Computed values

An O vacancy (charge +1; the missing O was bonded to 3 In and 2 Zn; nearest metals In at 2.4 Å, Zn at 2.4 Å, In at 2.5 Å, Zn at 2.5 Å and In at 2.6 Å) in a-InGaZnO (In:Ga:Zn = 4:1:1) was studied in DFT-HSE06 (remark: not checked against measurements; a learned potential made the glass; it may ionize in a larger cell), where its energy relative to the average of the two neighboring charge states (positive if this form is never stable) equals 0.54 eV. Within DFT-HSE06, an O vacancy holding one H (charge 0; as H on metal; the missing O was bonded to 2 Ga; nearest metals Ga at 1.6 Å, Ga at 1.9 Å, Ga at 2.6 Å, In at 3.2 Å and Ga at 3.5 Å) in amorphous In-Ga oxide (In:Ga = 1:2) (remark: not checked against measurements; a learned potential made the glass; it may ionize in a larger cell) is found to have an energy relative to the average of the two neighboring charge states (positive if this form is never stable) of 0.38 eV. Within DFT-HSE06, an O vacancy holding one H (charge 0; as H on metal; the missing O was bonded to 2 Ga and 1 Zn; nearest metals Zn at 2.1 Å, In at 2.1 Å, In at 2.5 Å, Ga at 3.2 Å and Ga at 3.6 Å) in amorphous In-Ga-Zn oxide (In:Ga:Zn = 2:3:1) (remark: not checked against measurements; a learned potential made the glass) is found to have an energy relative to the average of the two neighboring charge states (positive if this form is never stable) of 0.81 eV. Within DFT-HSE06, an O vacancy (charge +1; the missing O was bonded to 3 Ga; nearest metals Ga at 1.7 Å, Ga at 2.7 Å, Ga at 3.2 Å, Zn at 3.3 Å and Zn at 3.4 Å) in a-InGaZnO (In:Ga:Zn = 1:2:1) (remark: not checked against measurements; a learned potential made the glass) is found to have an energy relative to the average of the two neighboring charge states (positive if this form is never stable) of 0.85 eV. Within DFT-HSE06, an O vacancy (charge +1; the missing O was bonded to 3 Ga; nearest metals Ga at 1.7 Å, Ga at 1.9 Å, Ga at 2.4 Å, Ga at 3.3 Å and Ga at 3.6 Å) in amorphous Ga2O3 (remark: not checked against measurements; a learned potential made the glass) is found to have an energy relative to the average of the two neighboring charge states (positive if this form is never stable) of 0.71 eV. An O vacancy holding one H (charge 0; as H on metal; the missing O was bonded to 3 Ga; nearest metals Ga at 1.9 Å, Ga at 1.9 Å, Ga at 2.0 Å, Ga at 3.3 Å and Ga at 3.3 Å) in amorphous In-Ga-Zn oxide (In:Ga:Zn = 1:3:2) was studied in DFT-HSE06 (remark: not checked against measurements; a learned potential made the glass; it may ionize in a larger cell), where its energy relative to the average of the two neighboring charge states (positive if this form is never stable) equals 1.01 eV. Within DFT-HSE06, an O vacancy holding one H (charge 0; as H on metal; the missing O was bonded to 1 In and 3 Zn; nearest metals Zn at 1.7 Å, Zn at 1.9 Å, Zn at 2.6 Å, In at 2.7 Å and Ga at 3.2 Å) in amorphous InGaZnO4 (remark: not checked against measurements; a learned potential made the glass) is found to have an energy relative to the average of the two neighboring charge states (positive if this form is never stable) of 0.91 eV. Within DFT-HSE06, an O vacancy (charge +1; the missing O was bonded to 1 In and 3 Zn; nearest metals In at 2.1 Å, Zn at 2.2 Å, Zn at 2.5 Å, Zn at 2.7 Å and Zn at 3.3 Å) in a-InGaZnO (In:Ga:Zn = 3:1:1) (remark: not checked against measurements; a learned potential made the glass; it may ionize in a larger cell) is found to have an energy relative to the average of the two neighboring charge states (positive if this form is never stable) of 0.22 eV. An O vacancy (charge +1; the missing O was bonded to 4 Ga; nearest metals Ga at 1.9 Å, Ga at 2.2 Å, Ga at 2.3 Å, Ga at 2.4 Å and Ga at 3.5 Å) in non-crystalline In-Ga oxide of metal composition In:Ga = 1:5 was studied in DFT-HSE06 (remark: not checked against measurements; a learned potential made the glass; it may ionize in a larger cell), where its energy relative to the average of the two neighboring charge states (positive if this form is never stable) equals 0.46 eV. An O vacancy (charge +1; the missing O was bonded to 1 Ga and 2 Zn; nearest metals Ga at 1.8 Å, Zn at 2.0 Å, Zn at 2.7 Å, Zn at 2.8 Å and Zn at 2.8 Å) in non-crystalline Ga-Zn oxide of metal composition Ga:Zn = 1:5 was studied in DFT-HSE06 (remark: not checked against measurements; a learned potential made the glass), where its energy relative to the average of the two neighboring charge states (positive if this form is never stable) equals 0.19 eV. Within DFT-HSE06, an O vacancy (charge +1; the missing O was bonded to 1 In, 1 Ga and 1 Zn; nearest metals Ga at 1.7 Å, Zn at 1.9 Å, In at 2.1 Å, Zn at 3.3 Å and In at 3.4 Å) in a-InGaZnO (In:Ga:Zn = 2:1:2) (remark: not checked against measurements; a learned potential made the glass) is found to have an energy relative to the average of the two neighboring charge states (positive if this form is never stable) of 1.54 eV. An O vacancy (charge +1; the missing O was bonded to 2 Ga and 1 Zn; nearest metals Ga at 1.8 Å, Zn at 2.0 Å, Ga at 2.7 Å, Ga at 3.2 Å and Ga at 3.7 Å) in amorphous Ga-Zn oxide (Ga:Zn = 5:1) was studied in DFT-HSE06 (remark: not checked against measurements; a learned potential made the glass), where its energy relative to the average of the two neighboring charge states (positive if this form is never stable) equals 0.37 eV. An O vacancy (charge +1; the missing O was bonded to 1 Ga and 2 Zn; nearest metals Zn at 1.6 Å, Ga at 1.8 Å, Zn at 2.4 Å, Zn at 2.6 Å and Ga at 2.8 Å) in a-InGaZnO (In:Ga:Zn = 1:3:6) was studied in DFT-HSE06 (remark: not checked against measurements; a learned potential made the glass), where its energy relative to the average of the two neighboring charge states (positive if this form is never stable) equals 1.56 eV. An O vacancy holding one H (charge 0; as H on metal; the missing O was bonded to 3 In and 1 Ga; nearest metals In at 2.0 Å, Ga at 2.1 Å, In at 2.2 Å, In at 2.3 Å and Zn at 3.2 Å) in a-InGaZnO (In:Ga:Zn = 3:1:2) was studied in DFT-HSE06 (remark: not checked against measurements; a learned potential made the glass; it may ionize in a larger cell), where its energy relative to the average of the two neighboring charge states (positive if this form is never stable) equals 0.46 eV. Within DFT-HSE06, an O vacancy (charge +1; the missing O was bonded to 2 Ga and 1 Zn; nearest metals Ga at 1.8 Å, Zn at 2.5 Å, Ga at 2.7 Å, Zn at 3.6 Å and Ga at 3.7 Å) in non-crystalline Ga-Zn oxide of metal composition Ga:Zn = 1:1 (remark: not checked against measurements; a learned potential made the glass) is found to have an energy relative to the average of the two neighboring charge states (positive if this form is never stable) of 0.66 eV. Within DFT-HSE06, an O vacancy (charge +1; the missing O was bonded to 1 In and 2 Zn; nearest metals Zn at 1.9 Å, Zn at 1.9 Å, In at 2.1 Å, Zn at 3.3 Å and Zn at 3.4 Å) in non-crystalline In-Zn oxide of metal composition In:Zn = 1:2 (remark: not checked against measurements; a learned potential made the glass) is found to have an energy relative to the average of the two neighboring charge states (positive if this form is never stable) of 1.00 eV.